First-principles data

crystal  symmetry  system  theory  remark  result
ordered In0.5Al1.5O3  R32, no. 155  ε_biax = +1% in the (0001) plane  PBE+D3  -  computed direct band gap 3.686 eV
zincblende FeN  -  -  revPBE  doubtful  DOS near EF (about ±0.4 eV) 0.690 states/eV per atom
GeSi2  Imma, no. 74  at p = 1.5 GPa  GGA-PBEsol  -  volume 21 A^3/atom
Y3Mn3Ga  Cmcm, no. 63  -  GGA-PBE  -  magnetic moment per atom 0.0 μB/atom
ordered Mg0.2Cd0.2Zn0.6O  R3m, no. 160  ε_biax = -1.5% in the (10-10) plane  SevenNet-l3i5+D3(BJ) (machine-learned potential)  -  volume 13 A^3/atom
FePdAgIn  F-43m, no. 216  -  r²SCAN  -  electronic DOS g(EF) 0.487 states/eV per atom; mean Fermi velocity ⟨vF⟩ 5.241 10⁵ m/s; spin polarization P close to the Fermi level -41.82 %; largest atomic spin magnetic moment 3.312 μB
TaMoW2  F-43m  -  SevenNet-0 (machine-learned potential)  -  incompressibility 275 GPa
beta1-Cu3Al  Fm-3m, no. 225  -  SevenNet-0 (machine-learned potential)  -  volume 12 A^3/atom
NbCr2As12  C2/c  -  GGA-PBE  -  largest atomic spin magnetic moment 1.540 μB
InBP2  R3m, no. 160  ε_biax = -3.6% in the (0001) plane  GGA-PBE  -  unit cell dimension a 3.549 angstrom; cell length c 19.29 angstrom; mass density 4.441 g cm⁻³; mean nearest-neighbor separation 2.118 angstrom; minimum first-shell coordination distance d_min of P 1.944 angstrom; longest P bond length in the first coordination shell 2.136 angstrom
ordered Ta0.2Nb0.8N  Cm, no. 8  ε_biax = +1.5% in the (001) plane  rev-vdW-DF2  -  DOS near EF (about ±0.2 eV) 0.102 states/eV per atom
ordered Si0.5Ge0.5O2  P1, no. 1  -  r²SCAN  -  volume 18 A^3/atom
NbWMo2Se8  Pmm2, no. 25  -  GFN1-xTB (tight binding)  -  DOS near EF (about ±0.4 eV) 0.304 states/eV per atom
LiIrAu  Imma  -  BLYP  doubtful: it includes the strain energy of another functional's geometry  formation energy per atom -0.1 eV/atom
CsKPtF6  F-43m, no. 216  -  GGA-PBEsol  -  unit cell dimension a 8.705 angstrom; mass density 4.844 g cm⁻³; mean nearest-neighbor separation 2.204 angstrom; minimum first-shell coordination distance d_min of F 1.952 angstrom; longest F bond length in the first coordination shell 1.952 angstrom
InGaNSb  R3m, no. 160  -  PET-OMat-S (machine-learned potential)  -  volume 22 A^3/atom
Al4TeSeS2  P3m1  +1.5% biaxial strain in the (0001) plane  SevenNet-l3i5+D3(BJ) (machine-learned potential)  without LO-TO splitting  highest optical phonon frequency at Γ 512 cm⁻¹
ordered ZnSe0.25S0.75  P-43m, no. 215  -  GGA-PBEsol  -  wavenumber of the lowest-lying optical phonon at the Brillouin zone centre (negative if imaginary) 83.48 cm⁻¹; average electronic part of the relative permittivity 6.387; birefringence (ne − no) 0.000
MoTl6  Fm-3m  -  MACE-MPA-0 (machine-learned potential)  -  formation energy per atom 0.5 eV/atom
IrSi2  Fm-3m, no. 225  uniaxial strain ε = +2.4% along [001]  r²SCAN  without LO-TO splitting  highest optical phonon frequency at Γ 317 cm⁻¹
Li2MnF4  Cmmm, no. 65  +2% equibiaxial strain in (001), other strain components zero  GGA-PBEsol  -  mean nearest-neighbor separation 1.919 angstrom; minimum first-shell coordination distance d_min of Li 1.862 angstrom; longest Li bond length in the first coordination shell 1.972 angstrom
VMoCSi  P3m1, no. 156  -  GGA-PBEsol  -  DOS near EF (about ±0.2 eV) 0.751 states/eV per atom; mean Fermi velocity ⟨vF⟩ 2.491 10⁵ m/s; direction-averaged ωp 3.697 eV; ab-plane unscreened plasma frequency 3.787 eV; free-carrier plasma energy in the c direction 3.511 eV; ρ0λ averaged over transport directions 11.55 10⁻¹⁶ Ω m²
vacancy-ordered double perovskite Cs2SnI6  -  uniaxial strain ε = -2% along [111]  WC  without LO-TO splitting  highest optical phonon frequency at Γ 165 cm⁻¹
PbSn  R-3m  started as CuPt type  GGA-PBEsol  doubtful  mean Fermi velocity ⟨vF⟩ 13.26 10⁵ m/s
LuIn3  Pm-3m, no. 221  -  GGA-PBE  -  DOS near EF (about ±0.2 eV) 0.410 states/eV per atom; modulus of rigidity (Hill average) 24.20 GPa; VRH-averaged elastic modulus E 63.26 GPa; C11 83.54 GPa; C12 40.23 GPa; C44 26.05 GPa
ordered MgSn0.5Si0.5O3  R3, no. 146  uniaxial strain ε = +3% along [0001]  HSE06@PBE  -  computed direct band gap 5.332 eV
L10 CoFe  P4/mmm, no. 123  at p = 7.5 GPa  GGA-PBE  doubtful  mean Fermi velocity ⟨vF⟩ 3.418 10⁵ m/s
LiMgPdAu  F-43m, no. 216  -  GGA-PBE  -  wavenumber of the lowest-lying optical phonon at the Brillouin zone centre (negative if imaginary) 123.2 cm⁻¹
LaYAl2O6  Imm2, no. 44  -  r²SCAN  -  Debye temperature from elastic constants 684.7 K
HfTiS4  P-3m1  +2% biaxial strain in the (0001) plane  DFT-LDA  -  volume 20 A^3/atom
AlBN2  P3m1  -1% biaxial strain in the (0001) plane  GGA-PBEsol  -  volume 8 A^3/atom
Er3CrGe2  Pnma  -  GGA-PBE  -  formation energy per atom -0.5 eV/atom